DFT results

At the r2SCAN level, MnCoO4 (C2/m) (remark: doubtful: it includes the strain energy of another functional's geometry) shows an E_form of -1.46 eV/atom. According to r2SCAN, indium substituting for silver (InAg) (site 1 of 7) in NiAg11Sn4 (Pmm2) (1 of 22 replaced) has a lattice parameter a of 4.734 Å, a unit-cell edge length b of 5.961 Å, a length of lattice vector c of 10.52 Å, a ⟨d⟩ from the doped site to its 12 NNs of 3.022 Å and a ΔV/V (per-atom volumes) of 1.418 %. According to PBEsol, aluminum substituting for tin (AlSn) (next to 3 Si and 1 Sn) in Sn3Ge2Si7 (Cm) (doped with 16.7% aluminum) has a density of states within about 0.4 eV of the Fermi energy of 0.123 states/eV per atom. At the PBEsol level, a sheet of NbGeTe4 shows a lattice parameter a of 3.685 Å, a unit-cell edge length b of 10.92 Å and a geometric thickness (center to center of the outermost atoms) of 7.325 Å. According to HSE06+D3, Hf2SnSSe5 (Cm) has a lattice parameter a of 6.515 Å, a unit-cell edge length b of 11.22 Å, a length of lattice vector c of 6.372 Å, a mass density of 6.439 g cm⁻³, a mean nearest-neighbour (NN) spacing of 2.612 Å and a β (conventional cell) of 90.48 degrees. At the HSE06 level, MnCu2Zn6 (C2/m) (remark: not the ground state) shows a magnetization M of 0.46 μ_B/atom. At the LDA level, CaCu8As4(101) (I4/m) (film thickness 3.6 Å) shows a density of states within about 0.2 eV of the Fermi energy of 0.551 states/eV per atom. According to HSE06, a (010) surface slab of calcium magnesium dioxide (thickness t ≈ 9 Å) has an ionization potential of 5.26 eV. At the rigid-ion Morse (force field) level, Ba3CaO4 (Pm-3m) shows a V/N of 19.2 Å³/atom. According to r2SCAN, the (110) surface of Ta3Mo4Cr (P4/mmm) (4.5 Å film) has a density of states within about 0.2 eV of the Fermi energy of 1.226 states/eV per atom. According to PET-MAD-S 1.6 (machine-learned potential), TaNbAs2 (Pc) has a θ_D from the mean sound velocity of 383.8 K. At the MS-B86bl level, a neutral germanium-on-tin antisite (GeSn) in SnGe6Si (R3) (32-atom supercell) shows a density of states within about 0.4 eV of the Fermi energy of 0.149 states/eV per atom.